DFT results

Within r²SCAN, orthorhombic ScLaS3 [No. 62] is found to have a ΔHf of -2.4 eV atom⁻¹.

Within r²SCAN, rhombohedral Cu4CaAs2 [No. 166] is found to have a shear elastic modulus of 22 GPa and an E of 61 GPa.

Within r²SCAN, rhombohedral Mo6CsSe7 [No. 148] is found to have a volume of 25 Å^3/atom.

Within r²SCAN, the orthorhombic Ta2ZrC2 (103) surface [No. 71] is found to have an electron work function of 3.9 eV.

the orthorhombic CdNa2S2 (121) surface [No. 72] was studied in r2SCAN+rVV10, where its surface energy equals 0.5 J m⁻².

orthorhombic AlZr2Ge [No. 38] (spin-orbit: if heavy) was studied in r²SCAN, where its electron-phonon resistivity at 300 K along the direction of highest conductivity equals 13.57 μΩ cm, its ratio of the largest to the smallest principal resistivity equals 2.51, its phonon-limited resistivity at 77 K from the Ziman formula (r2SCAN, including any spin-orbit correction) equals 2.93 μΩ cm, its temperature coefficient of the phonon-limited resistivity at 300 K (r2SCAN, with any spin-orbit correction) equals 0.375 % per K, its τ_Drude (300 K, r2SCAN, SOC-corrected where applicable) equals 15.8 fs and its unscreened free-carrier plasma energy (r2SCAN meta-GGA, any SOC correction included) equals 3.76 eV.

MgHg2Se2S [Cmc21] was studied in HSE06, where its lattice thermal conductivity along the most conductive direction at 300 K from the Boltzmann transport equation with HSE06 equals 1.12 W/(m K).

Within the Bethe-Salpeter equation (on r2SCAN's bands), tetragonal AlLaCaO4 [No. 107] (gap: HSE06) is found to have a BSE-calculated electron–hole binding energy of the lowest-lying spin-singlet exciton of 0.493 eV, an energy separation from S1 to the first bright excitonic state of 0.000 meV, an E(first non-dark singlet) − E(S1) of 0.000 meV, a total oscillator strength density of the lowest-lying bright exciton of 0.34 per nm³, a first bright exciton's oscillator strength in its most strongly absorbed polarisation of 0.5 per nm³ and a singlet–triplet exchange splitting of the lowest exciton of 45.7 meV.

monoclinic SbO5P [No. 15] was studied in r²SCAN, where its B0 equals 101 GPa.

Mn6Ga2C [P4/mmm] was studied in PBEsol, Reuss's bound at 300 K, where its bulk modulus in the Reuss approximation at 300 K calculated with the PBEsol functional equals 148.5 GPa.

trigonal Y2BaSe3 [No. 164] was studied in r²SCAN, where its r2SCAN electron-phonon resistivity at 300 K in the lowest-resistivity direction, including any SOC correction equals 33.83 μΩ cm.

monoclinic SnCu2Se2S [No. 9] was studied in r²SCAN, where its mass per unit volume equals 5.46 g/cm3, its cohesive energy of the solid equals 3.55 eV atom⁻¹ and its electronic density of states at the Fermi level N(EF) equals 0.007 per eV per atom.

The (111) surface of Mn3Ru [Fm-3m] was studied in r²SCAN, where its surface energy equals 2.0 J m⁻².

Within r²SCAN, UMg3Ir4 [P4/mmm] is found to have a total magnetic moment per atom of 0.1 μB per atom.

tetragonal silver orthosilicate (Ag4SiO4) [No. 86] was studied in r2SCAN, harmonic, where its lowest Γ-point optical phonon frequency (r2SCAN, negative if imaginary) equals 45 cm^-1, its highest q = 0 phonon frequency from the analytic part of the r2SCAN dynamical matrix equals 885 cm^-1, its lowest cell-doubling phonon frequency (r2SCAN, negative if imaginary) equals 31 cm^-1, its r2SCAN imaginary soft-mode frequency (most negative value, 0 if none) equals 0 cm^-1, its ω_max (r2SCAN) equals 920 cm^-1 and its r²SCAN mean phonon frequency equals 314 cm^-1.

Within r²SCAN, rhombohedral Y4As3 [No. 166] is found to have a volume of 27 Å^3/atom.